Computed values

crystal; symmetry; case; method; remark; result
CdSiCTe; P3m1; (11-20) slab, 3.9 Å thick layer; PBE; -; ionization potential 5.05 eV
Ga5N2As3; Cm; neutral gallium vacancy (next to 4 As), 30-site supercell; PBEsol+D3(BJ); doubtful; "net spin magnetic moment per cell 0.441 μ_B; highest spin magnetic moment among all atomic sites 0.043 μ_B"
Fe2PtNi; Cmmm; -; r²SCAN+rVV10; -; "electronic DOS in a window of about ±0.4 eV centered on the Fermi energy 0.625 states/eV per atom; spin polarization near the Fermi level -56.68 %; highest spin magnetic moment among all atomic sites 3.110 μ_B"
TaB; Fm-3m; (001) slab, 9.2 Å thick layer; PBEsol; doubtful: it includes the strain energy of another functional's geometry; surface energy per unit area 2.41 J m-2
WMo2S6; Cm; freestanding sheet, 1L nanosheet; HSE06; -; ionization potential 6.24 eV
Zr3Ge3N8; C2; neutral copper interstitial, 28-site supercell, all Δμ = 0 relative to the elemental phases; PBE; -; formation enthalpy 2.47 eV
TaAs2; C2/m; (100) slab, 16.2 Å thick layer; PBEsol; -; work function Φ 4.89 eV
Re3MoO12; P4/mmm; neutral oxygen vacancy (site 4 of 4), 32-site supercell, all Δμ = 0 relative to the elemental phases; LDA; doubtful: it includes the strain energy of another functional's geometry; formation enthalpy 4.16 eV